At the PBEsol+D3(BJ) level, rhombohedral BeZn4S3Se2 (R3m) shows an electron effective mass of 0.17 electron masses. At the HSE level, Ag2BiGaO4 (P-3m1) shows an electron effective mass of 0.40 electron masses. According to GGA-PBEsol, orthorhombic CdScInO4 (cadmium scandium indium oxide) (Imma) has an electron effective mass of 0.27 electron masses. According to DFT-LDA, hexagonal PbCdSSe (P63mc) (remark: doubtful) has an electron effective mass of 0.53 electron masses. According to HSE, cubic Na2SrOsO6 (sodium strontium osmium oxide) (Fm-3m) has an electron effective mass of 0.78 electron masses. At the GGA-PBEsol level, tetragonal AgY2AsTe2 (I-4m2) shows an electron effective mass of 1.16 electron masses. According to GGA-PBEsol, monoclinic Li2ZnScInSe4S (Cm) has an electron effective mass of 0.38 electron masses. At the GGA-PBEsol level, rhombohedral ordered Ga1.5Al1.5BP4 (R3m) shows an electron effective mass of 0.31 electron masses. At the GGA-PBEsol level, monoclinic Y2ScNa3O6 (yttrium scandium sodium oxide) (C2/m) (remark: doubtful) shows an electron effective mass of 1.01 electron masses. According to MGGAC, monoclinic BiSbIn2S6 (Pm) has an electron effective mass of 0.37 electron masses. According to r2SCAN+D3(BJ), monoclinic KMgAuSe2 (potassium magnesium gold selenide) (P2/c) has an electron effective mass of 0.36 electron masses. At the rMS-RPBEl level, monoclinic Zn4Mg2Se4TeS (Cm) shows an electron effective mass of 0.16 electron masses. At the GGA-PBEsol level, tetragonal KLi2F3 (potassium lithium fluoride) (I4/mmm) shows an electron effective mass of 0.62 electron masses. At the TASK level, monoclinic ordered Sc0.25Ga0.5Al0.25N (P2/m) shows an electron effective mass of 0.33 electron masses. According to DFT-LDA, rhombohedral Pb2TeBr2 (R-3m) has an electron effective mass of 0.20 electron masses. At the GGA-PBEsol level, trigonal ordered AlP0.5As0.25Sb0.25 (P3m1) (remark: doubtful) shows an electron effective mass of 0.36 electron masses. According to GGA-PBEsol, CsRbBr4 (C2/m) (remark: doubtful) has an electron effective mass of 0.74 electron masses. According to GGA-PBEsol, tetragonal aluminum monoxycarbide (P-4m2) has an electron effective mass of 0.26 electron masses. According to N12, monoclinic ordered Mg0.5Zn0.5SiSbP (C2) has an electron effective mass of 0.23 electron masses. According to DFT-LDA, rhombohedral K2NaAg3Sb2 (potassium sodium silver antimonide) (R-3m) has an electron effective mass of 0.31 electron masses. According to WC, trigonal LaYCN2O2 (P3m1) (remark: doubtful) has an electron effective mass of 1.45 electron masses. According to HSE, rhombohedral KIrSe2 (potassium iridium selenide) (R-3m) has an electron effective mass of 0.32 electron masses. According to r²SCAN, orthorhombic CaAu2GeS4 (I222) has an electron effective mass of 0.33 electron masses. According to r2SCAN+D3(BJ), rhombohedral CaTl2O2 (calcium thallium oxide) (R-3m) has an electron effective mass of 0.86 electron masses.